Simulation summary

Calculations on InMe3 adsorbed on Ge(111), with one H on each top Ge atom (coverage 0.80 per nm², intact) with r²SCAN+rVV10 (remark: not checked against measurements; at best metastable, as a reacted form is lower in r2SCAN+rVV10) yield an adsorption energy E_ads (negative = exothermic) of -0.43 eV.

Calculations on a Ga dangling bond (backed by three N) near the interface of HfO2 on GaN(0001) (0.7 Å into the GaN from interface 1, the Ga face, (0001), of GaN against HfO2, total charge 0, reaction: Ga• + NH3 → Ga-NH2 + H) with HSE06 + transition-state theory with a kT/h prefactor (remark: one path at one site in one model; the released atom ends up bonded, not free; the path may cross electronic states; an end point may not be fully relaxed; may include a change elsewhere in the stack; more than one step, with one saddle converged; the products have a lower arrangement; the end differs between HSE06 and r2SCAN; not checked against measurements) yield a log10(k_rev/s⁻¹) with zero-point energy correction at 125 °C of -1.4 and a log10(k_rev/s⁻¹) with zero-point energy correction at 400 °C of 4.7.

Calculations on an O atom (bonded to 2 Ga and 1 Zn at 1.83 to 2.00 Å) in amorphous In-Ga-Zn-O (In:Ga:Zn = 2:1:2) (defect-free, quenched sample 6) with r²SCAN with semicore states (remark: such values missed their lab check; a learned potential made the glass) yield an electric quadrupole coupling constant C_Q of the O-17 nucleus of 4.77 MHz.

Calculations on an In atom (neighbours O at 2.06, 2.15, 2.21 and 2.27 Å; H at 2.25 Å; nearest metal In at 3.03 Å; 2.02 Å from the defect) with the most spin in its sphere at an O vacancy holding one H (charge 0; as H on metal; the missing O was bonded to 3 In and 1 Zn; nearest metals In at 2.0 Å, In at 2.1 Å, In at 2.4 Å, Zn at 2.5 Å and Zn at 3.5 Å) in amorphous In-Ga-Zn-O (In:Ga:Zn = 2:1:1) with HSE06 on r²SCAN geometries (remark: a learned potential made the glass; it may ionize in a larger cell; this form is never the stable one in HSE06) yield an atomic s spin population ρ_s in the PAW sphere of 0.089 electrons, an α minus β p-electron population in the atom's PAW sphere of 0.055 electrons and a d contribution to the atomic spin moment inside the PAW sphere of 0.010 electrons.

Calculations on a free-standing (010)-oriented film of polar orthorhombic HfO₂ (Pmn21, 6 cation layers thick) (indexed on a 3.4 × 5.1 × 3.8 Å cell, with 2 H2O taken up on each face per 26 Å² cell) with r²SCAN+rVV10 (remark: not checked against measurements) yield a surface stress component parallel to the 5.09 Å lattice vector (positive = tensile) of 0.09 N/m, a surface stress ⊥ 5.09 Å cell edge (+ tensile, − compressive) of -0.20 N/m and an unsigned shear surface stress along the cell's 5.09 Å side of 1.35 N/m.

With HSE06, we obtain for a vacant oxygen site near the boundary between the Al₂O₃ overlayer and gallium-terminated GaAs(001) (0.1 Å into the amorphous Al2O3 from interface 2, the lower cation-terminated (001) face of GaAs against Al2O3, at a site bonded to 1 Al + 2 Ga) (remark: one site in one model; a lower structure may be missing; this method missed its lab check; includes rebonding) a mass-weighted displacement ΔQ between charge states +2 and 0 of 18.9 amu^½ Å.

With r²SCAN on HSE06 geometries, we obtain for a nearest-neighbor La_Zr–N_O pair in zirconium silicate (ZrSiO₄) (I4₁/amd, tetragonal) (charge 0, spin 1, about Cs symmetry, nucleus: N with 1 Si at 1.79 Å, 1 Zr at 2.29 Å and 1 La at 2.67 Å, part of the defect and with the most spin) (remark: the ground state is unsure) a ¹⁴N nuclear quadrupole coupling constant of -4.98 MHz and a spin density integrated over the atom's Voronoi cell of 1.634 electrons.

Calculations on Cu randomly substituted for Co in cobalt disilicide (CoSi₂) (Fm3̄m, cubic) (5.8 per 100 lattice sites, or 17% of the Co sites) with PBEsol yield an atomic RMSD from ideal lattice sites of 0.05 Å and a max. principal strain vs. ideal crystal of equal volume, any cell, ±2 % points of 0.3 %.

Calculations on the point defect Ge_Ta in tantalum nitride (TaN) (P6̄2m, hexagonal) (the lowest of the inequivalent sites, rich limits set by the pure elements or spontaneous vacancies, ignoring other compounds) with r²SCAN (remark: not checked against measurements; may not be converged with the cell's size) yield a solution energy of Ge under Ta-rich conditions, relative to bulk Ge of 3.90 eV and a solution energy of Ge under N-rich conditions, relative to bulk Ge of 1.20 eV.

With PBE0-D3(BJ)//ωB97X-D3(BJ), we obtain for the gas-phase reaction Ru(C2H5)Cp(CO)2 + Si(NH2)(OSiH3)3 → Ru(NH2)Cp(CO)2 + Si(OSiH3)3(CH2CH3) (second reactant: a molecular model of an amino group on oxide; surface modeled: silicon oxynitride) (remark: not checked against measurements; part of the path wasn't followed, so the barrier may be higher) an enthalpy of the singlet transition state relative to the separated reactants at 298 K of 240.2 kJ mol⁻¹.

Calculations on a nearest-neighbor Be_Al–Sc_Al pair in aluminum nitride (AlN) (charge -1, atom: Sc with 5 N at 2.01 to 2.82 Å, part of the defect) with r²SCAN yield a net Bader charge on Sc in the ground state of 1.85 e.

With PBEsol, we obtain for the band of the bend of OH bonded to Ga (the lower in wavenumber of 2 such; 2 modes per cell) at the reacting site after the step O-H* + MoO2Cl2 → O-MoO2Cl* + HCl on GaAs(110) with 1 ML OH atop surface Ga and 1 ML H atop surface As (one per site) (1.4 nm² cell) (remark: the product may have lower forms) a mean harmonic wavenumber weighted by IR intensity of 840 1/cm.

With optB88-vdW//rev-vdW-DF2, we obtain for CH3CH(CH3)CH3 adsorbed on Al/Cu-terminated η2-CuAl(001) (axes b < c < a) (remark: the same calculation in rev-vdW-DF2 missed its lab check on binding energies) a free energy of adsorption with harmonic vibrational contributions at 200 °C and 10 Pa of 0.60 eV, a free energy of adsorption with harmonic vibrational contributions at 300 °C and 10 Pa of 0.82 eV and a free energy of adsorption with harmonic vibrational contributions at 400 °C and 10 Pa of 1.03 eV.

With harmonic transition-state theory on optB88-vdW//rev-vdW-DF2, we obtain for the reaction CO* → C* + O* on Al-terminated NiAl(100) (remark: the same calculation in rev-vdW-DF2 missed its lab check on barriers) a log₁₀ of the forward rate constant k_f (s⁻¹) at 200 °C of 9.0, a log₁₀ of the forward rate constant k_f (s⁻¹) at 300 °C of 9.7, a log₁₀ of the forward rate constant k_f (s⁻¹) at 400 °C of 10.1, a lg(k_rev/s⁻¹) at 300 °C, site-normalised, unit coverages of -6.7 and a log10 of the probability of reaction per surface impingement from the gas at 300 °C of 0.0.

Calculations on the first transition state in the aqueous cleavage of the Si-N bond of Si(NHSiH₃)F₂-NHSiH₃ (a cluster model of silicon nitride) by HF₂⁻ with NH₄⁺ (3 further explicit waters, etchant at 1 mol/L, its parts already together, associative path; at this point: Si-F forms) with ωB97M-V/SMD//B3LYP-D4 yield a Si(central)–N(leaving) Wiberg index of 0.79, an IAO charge on the central Si atom of 1.95 e, an IAO charge on the leaving N of -1.20 e and a WBI of the forming Si–F bond of 0.06.

Calculations on a nearest-neighbor Cl_C–P_C pair in 4H-silicon carbide (4H polytype, charge -1, spin 1/2, on the hexagonal site of C and the quasi-cubic site of C, about C1 symmetry, nucleus: C with 4 Si at 1.84 to 1.89 Å, 1.84 Å from the atom with the most spin) with PBEsol on HSE06 geometries (remark: probably depends on the cell's size) yield an isotropic HFCC for ¹³C of 18.8 MHz, an anisotropic ¹³C HFC A_aniso (A∥ = A_iso + 2A_aniso) of 1.44 MHz and a spin density integrated over the atom's Voronoi cell of 0.024 electrons.

Calculations on Ru on Ti's site in rutile TiO2 (P42/mnm) (net spin 1 μB at charge -1 and 0 μB at charge -2) with HISS + one-dimensional multiphonon theory with HSE06 coupling (remark: depends on the cell's size; other routes probably dominate; such values missed their lab check badly, and real capture can be far faster) yield a direct nonradiative multiphonon electron capture cross section at T = 300 K, initial charge state -1 of 9.2e-19 cm².

With r²SCAN, we obtain for a Ge vacancy with added 3 H near the interface of pseudomorphic Si0.5Ge0.5 on Si(001) (3.5 Å into the Si0.5Ge0.5 from interface 1) (remark: one site in one model; not checked against measurements) an E_pass (vs. H₂ molecules, E_F at Si₀.₅Ge₀.₅ midgap, exothermic if negative) of -1.33 eV.

Calculations on an O atom (neighbours Ga at 1.85 Å (which has 4 O), Ga at 2.08 Å (5 O), In at 2.12 Å (5 O); 2.16 Å from the defect) at an O vacancy (charge +2; the missing O was bonded to 1 In and 3 Ga; nearest metals In at 2.0 Å, Ga at 2.3 Å, Ga at 2.3 Å, Ga at 2.6 Å and Ga at 3.4 Å) in amorphous In-Ga-Zn-O (In:Ga:Zn = 1:2:1) with LAK ΔSCF on r²SCAN geometries (remark: not checked against measurements; a learned potential made the glass; includes a lasting rearrangement of the glass; without the cell's charged background, about 0.2 eV higher per unit of positive charge) yield an E_B(O 1s) − ⟨E_B(O 1s, defect-free film)⟩ of 0.48 eV.

Calculations on the reaction O-H* + (O)2HfCl2* → (O)3HfCl* + HCl (later ligand exchange; following O-H* + HfCl4 → O-HfCl3* + HCl and then O-H* + O-HfCl3* → (O)2HfCl2* + HCl; the grafted Hf is bonded to two O and one OH of the surface) on hydroxylated (0001) surface of α-Al₂O₃ with a bridging OH density of 15.3 nm⁻² (1.37 nm² cell) with transition-state theory on HSE06-D3(BJ)//r²SCAN+rVV10 (remark: r2SCAN+rVV10 missed its lab check on barriers; a lower path may exist; may be largely strain; the products lie above the transition state; the saddle may be that of another motion) yield a log10[k(100 °C)/s⁻¹] of -11.4, a log10[k(200 °C)/s⁻¹] of -5.9, a log10[k(300 °C)/s⁻¹] of -2.4 and a log10[k(400 °C)/s⁻¹] of 0.1.

Calculations on a single Al atom adsorbed on the Ru(0001) surface at a biaxial tensile strain of 3% with transition-state theory on PBEsol with r²SCAN+rVV10's prefactor (remark: not checked against measurements) yield a single-path hopping rate in the most favourable direction at 25 °C of 6.8e+08 s⁻¹, a single-path hopping rate in the most favourable direction at 100 °C of 3.9e+09 s⁻¹, a single-path hopping rate in the most favourable direction at 250 °C of 2.9e+10 s⁻¹ and a single-path hopping rate in the most favourable direction at 400 °C of 8.7e+10 s⁻¹.

With ωB97M-V//ωB97X-D3(BJ), we obtain for the gas-phase silylation BBr3 + Si2Cl6 → BBr2SiCl3 + SiBrCl3 (remark: not checked against measurements) an enthalpy of the singlet transition state relative to the separated reactants at 298 K of 231.5 kJ mol⁻¹.

With r²SCAN+rVV10, we obtain for Ir_3 cluster on the clean m-WO₃(001) surface (lowest form found, unreacted with the surface) (remark: this method missed its lab check) a formation energy per atom relative to the bulk metal of 3.03 eV and a cohesive energy per atom of the adsorbed cluster, including its bonding to the surface, vs. free atoms (positive = bound) of 4.55 eV.

With HSE06, we obtain for a nearest-neighbor Be_Ga–Fᵢ pair in gallium nitride (GaN) (charge -1, spin 1/2, about Cs symmetry, nucleus: Ga with 4 N at 1.92 to 1.96 Å, 1.92 Å from the atom with the most spin, mean of 2 alike) a C_Q(⁶⁹Ga) of 20.4 MHz, an electric field gradient asymmetry parameter of 0.84, a spin density integrated over the atom's Voronoi cell of -0.005 electrons, a s contribution to the site's PAW-sphere spin magnetisation of -0.003 electrons, a net p-electron spin within the atom's projector augmented-wave sphere of -0.006 electrons and an integrated d spin density inside the atomic PAW sphere of 0.003 electrons.